Simulation summary

According to r2SCAN+rVV10, the RaCO3(100) surface (No. 59) has a γ_surf of 0.5 J/m2.
According to r2SCAN, Mg3AlTe4 (No. 10) has a G-modulus of 11 GPa and a Young's modulus of 29 GPa.
According to HSE06+D3, Cd4Te2SeS (I-4) has a V/N of 30 Å³ per atom.
At the r2SCAN+rVV10 level, (AsH3)(H2S)7(As4S4)4 (No. 1) shows an electron effective mass in the lightest direction of 1.09 mₑ, an electron effective mass in the heaviest direction of 10.25 mₑ, an energy separation to the next conduction band at the CBM of 0.14 eV, a minimum energy separation to the next conduction band for states near the CBM of 0.04 eV, a magnitude of the exchange splitting of the conduction band edge of 0.00 eV and a smallest principal effective mass of holes of 1.42 mₑ.
At the r2SCAN+rVV10 level, the BaLaSbS2(001) surface (No. 129) shows an electron work function of 1.8 eV.
According to r2SCAN, the Ta3C2(0001) surface (No. 160) has a γ_surf of 2.9 J/m2.
According to r2SCAN, NaLaMgTeO6 (Pc) has a total magnetic moment per atom of 0.0 μB/atom.
According to the study of adsorption in HSE06 (starting from r2SCAN+rVV10's structures), the GaAlSe3(010) surface (No. 9) (slab: large) has an E_ads of CO (HSE06) of -0.21 eV.
At the r2SCAN level, Y6Zr6N11 (No. 12) shows a mass density of 6.42 g/cm³, a cohesive energy (E_coh) of 6.73 eV/atom and a total DOS at the Fermi energy of 0.194 per eV per atom.
At the HSE06 with spin-orbit coupling where it matters, averaged at 300 K, over all directions level, In7Te10 (No. 155) shows a HSE06 mean hole effective mass mh* of 1.85 mₑ.
According to r2SCAN+rVV10, MgNiIn4Al4F30 (No. 2) has a mass density of 4.33 g/cm³, an E_compound − E_competing phases of 6 meV atom⁻¹ and a cohesive energy (E_coh) of 4.67 eV/atom.
At the PBEsol level, Hf2In4Sn (No. 127) shows a calculated band gap Eg of 0.0 eV.
According to HSE06, MgAlIO6 (No. 102) has a calculated Eg^dir of 3.48 eV and a calculated band gap with SOC of 3.49 eV.
At the r2SCAN level, Zn6Sc5N9 (R-3m) shows a mass density of 5.38 g/cm³, an E_compound − E_competing phases of 23 meV atom⁻¹ and a cohesive energy (E_coh) of 4.68 eV/atom.
At the r2SCAN+rVV10 level, the KBa7Bi3Te3(02-21) surface (No. 146) shows a γ_surf of 0.6 J/m2.
According to r2SCAN, the CrB-type MnB(111) surface has a γ_surf of 2.4 J/m2.
According to r2SCAN+rVV10, Ge26Te3Se (Pm) has a mass density of 5.38 g/cm³, an E_compound − E_competing phases of 45 meV atom⁻¹ and a cohesive energy (E_coh) of 3.85 eV/atom.
According to HSEsol, PtMo2O8 (No. 58) has a calculated Eg^dir of 3.65 eV, a mass density of 4.88 g/cm³ and an E_compound − E_competing phases of 67 meV atom⁻¹.
According to HSE06, Ba4PdIn2O8 (I4/mmm) has a calculated Eg^dir of 1.10 eV.
According to HSE06 (on a learned potential's structures, which DFT didn't relax again where its forces were small, with any size correction from that potential's own relaxations, and in HSE06's lattice), ScAlO3 (No. 161) (ion: O, by: vacancy, directions: 1) has an activation energy for oxygen migration by the vacancy mechanism along the most favourable path, calculated with HSE06 of 0.55 eV.
According to r2SCAN+rVV10, the Pb2PtSn3O12(110) surface (No. 65) has a γ_surf of 1.6 J/m2.
According to r2SCAN+rVV10, MoAs23Te12Se24 (No. 1) (remark: the magnetic order is undecided) has a site magnetic moment (max.) of 1.99 μ_B, a magnetisation μ0M of 0.02 T and a min(E_non-FM) − EFM of 0.0 meV per magnetic atom.
According to r2SCAN, Ga(OH)2Cl (No. 14) has a V/N of 11 Å³ per atom.
In the lab, NbB2 (P6/mmm) shows a formation enthalpy of -60 kcal/mol (298 K) and a cohesive energy of 480.3 kcal/mol (derived from the formation enthalpy). According to the RPA on formation and cohesion (on r2SCAN's orbitals), hexagonal NbB2 has an ACFDT-RPA formation energy of -0.74 eV/atom and a RPA cohesive energy of 6.79 eV/atom.